Formula & Symmetry & System & Theory & Result \\
\hline
Co8Fe4SiGe3 & Pm-3m & - & PBEsol & density of states within about 0.4 eV of the Fermi level 0.883 states/eV per atom; largest spin moment on one atom 2.794 μB; energy of mixing from Co2FeSi and Co2FeGe in the Pm-3m structure 0.338 meV/atom \\
Ba2SiS4 & Ama2 & Ge_Si center, 1-in-4 replacement & HSE12 & calculated widest gap near the Fermi level 4.292 eV; calculated gap between filled and empty levels 4.292 eV \\
PdAg2 & Pnma & - & r²SCAN & volume 17 Å³/atom \\
WPt5 & R32 & - & N12-SX & density of states within about 0.4 eV of the Fermi level 0.611 states/eV per atom \\
AuZn5 & P-62m & (10-10)-oriented surface, 4.1 Å slab & HSE06 & density of states within about 0.2 eV of the Fermi level 0.337 states/eV per atom \\
Sr3As2 & P-3m1 & C_As center, 1-in-12 replacement & r²SCAN & net spin moment of the cell 1.001 μB; largest spin moment on one atom 0.369 μB \\
Ga6P2AsSb3 & P1 & neutral Ga_i center, 24 atoms/cell & r²SCAN & largest shift of a host atom 0.174 Å \\
Mg2CdZn3Te6 & P1 & neutral V_Zn center (site 2 of 3), 24 atoms/cell & N12-SX & calculated widest gap near the Fermi level 1.624 eV; calculated gap between filled and empty levels 0.000 eV; net spin moment of the cell 1.988 μB; largest spin moment on one atom 0.432 μB \\
Sr2Ag2In & C2/c & (0 1 0)-oriented surface, 12.2 Å slab & HSE12s & calculated band gap 0.0 eV \\
Zr4SnSe10 & C2/m & sheet, 1 layer & r2SCAN+D3(BJ) & electron affinity 5.4 eV \\
LaFeSi3 & I4mm & (1 0 0)-oriented surface, 4.1 Å slab & PBEsol+SOC & work function 3.9 eV \\
Co & R-3m & (0001)-oriented surface, 14.7 Å slab & r²SCAN & density of states within about 0.2 eV of the Fermi level 0.793 states/eV per atom; largest spin moment on one atom 2.127 μB \\
CdGa2O4 & Ama2 & - & r²SCAN & lattice constant a 8.334 Å; lattice constant b 8.451 Å; lattice constant c 5.270 Å \\
Mg3Ir2ZnSi2 & P3m1 & - & TM & density of states within about 0.4 eV of the Fermi level 0.254 states/eV per atom \\
Hf4TiSSe9 & Cm & two-dimensional crystal, thickness of 2 layers & HSE06+D3 & electron affinity 5.0 eV \\
Li2CdSiS4 & I-4 & - & PET-OMAD-S+D3(BJ) (machine-learned potential) & lowest optical phonon at the zone centre (negative if imaginary) 81.30 cm⁻¹ \\
GaAl4As3Sb2 & I-4m2 & - & r²SCAN & calculated smallest direct gap 1.265 eV \\
CaMgGa2 & Fm-3m & - & HSE06 & calculated band gap 0.0 eV \\
Y5Rh2Pd & Fmmm & - & r²SCAN & lattice constant a 10.57 Å; lattice constant b 10.57 Å; lattice constant c 13.80 Å \\
SrCaO2 & P4/mmm & N_O center (next to 2 Ca and 4 Sr), 1-in-16 replacement & r²SCAN & net spin moment of the cell 1 μB \\
CaMg5Y4 & P4/mmm & (1 0 1)-oriented surface, 11.1 Å slab & r²SCAN & mean distance to the nearest neighbour 3.276 Å; distance between the film's outermost nuclei 10.39 Å; shortest distance between two atoms 3.214 Å \\
RbAuSe & Cmcm & (1 0 0)-oriented surface, 13.5 Å slab & PBEsol & surface energy 0.2 J/m2 \\
BaOsFeO6 & P312 & - & r2SCAN+rVV10 & density of states within about 0.4 eV of the Fermi level 0.389 states/eV per atom; spin polarisation near the Fermi level -60.70 %; largest spin moment on one atom 1.473 μB \\
Zr2NiZn3 & - & (10-10) film, about 9 Å thick (on the ordered crystal's own axes), with Ag for the outermost Zn & BEEF-vdW & density of states within about 0.2 eV of the Fermi level 0.874 states/eV per atom; spin polarisation near the Fermi level 11.23 %; largest spin moment on one atom 0.440 μB \\